First-principles data

Compound; Space group; System; Method; Remark; Result
Li2Hg2PSb; R3m; -; BLYP; -; density of states within about 0.2 eV of the Fermi level 0.099 states/eV per atom
NaInS2; P-3m1; -; GGA-PBEsol; -; highest zone-centre vibration of the computed cell 283.1 cm⁻¹
Sc2ZrZn3; P4/mmm; -; MACE-MPA-0 (machine-learned potential); -; lowest optical phonon at the zone centre (negative if imaginary) 94.81 cm⁻¹
NaLiAgSb; F-43m; -; DFT-LDA; -; energy of formation -0.4 eV per atom
ZrPt2; Immm; -; HSEsol; -; theoretical band gap 0.0 eV
Ti2NbPt; Fm-3m; -; HSE; -; "density of states within about 0.2 eV of the Fermi level 1.001 states/eV per atom; mean Fermi velocity 2.966 10⁵ m/s; shear modulus (Hill average) 47.78 GPa; Young's modulus (Hill average) 132.2 GPa; elastic constant C11 296.3 GPa; elastic constant C12 133.8 GPa"
HfNiCuAl; F-43m; -; r²SCAN; without LO-TO splitting; top optical phonon 277 cm⁻¹
Co2NiAl; P4/mmm; under 12 GPa; GGA-PBEsol; -; net moment 0.7 μB per atom
Rb2HgBr3Cl; Cm; on the lattice of K2HgBr3Cl; RS-DDH; -; theoretical band gap 4.3 eV
Mg2Cd4S3Se3; Cm; -; rev-vdW-DF2; doubtful: it includes the strain energy of another functional's geometry; energy of formation -0.8 eV per atom
Al2BP2As; P3m1; +1% biaxial (0001) strain at constant perpendicular cell length; HSE; -; theoretical smallest direct gap 1.952 eV
Ag2ZnGeSe2S2; C2; -; B3LYP; doubtful: it includes the strain energy of another functional's geometry; energy of mixing from Ag2ZnGeS4 and Ag2ZnGeSe4 in the I-42m structure 4.562 meV/atom